DFT results

Ba1 Cu1 O1 S1 [Pmmm]
functional: DFT (r2SCAN)
longest distance from S to its first shell of neighbours: 2.182 Å

Ag2 S1 Te2 [C2/m], +3% [010] uniaxial strain
functional: DFT (r2SCAN)
longest distance from S to its first shell of neighbours: 2.732 Å
mean transverse strain: -1.202 %

ordered CdMnS0.5Se1.5 [P1], +2.4% [001] uniaxial strain
functional: DFT (r2SCAN)
longest distance from S to its first shell of neighbours: 2.562 Å
mean transverse strain: -0.864 %

S2 Te1 Zr1 [Pm], biaxial ε_∥ = +2%, (001) plane
functional: r2SCAN+D3(BJ)
longest distance from S to its first shell of neighbours: 3.236 Å
strain normal to the (001) plane: -1.448 %

Cu2 Hg1 S2 Te2 Zr1 [C2], -2.25% [001] uniaxial strain
functional: hybrid DFT (HSE06)
longest distance from S to its first shell of neighbours: 2.644 Å
mean transverse strain: 0.931 %

TaWS5 [C2/c], at 3 GPa
functional: DFT (r2SCAN)
longest distance from S to its first shell of neighbours: 2.954 Å
change in volume: -3.068 %

Ag1 Cu1 S1 [Cmcm], biaxial ε_∥ = -3%, (001) plane
functional: DFT (r2SCAN)
longest distance from S to its first shell of neighbours: 2.455 Å

Cd1 Pb2 S6 Sn3 [C2/m], -3% [100] uniaxial strain
functional: DFT (PBEsol)
longest distance from S to its first shell of neighbours: 3.121 Å
mean transverse strain: 0.733 %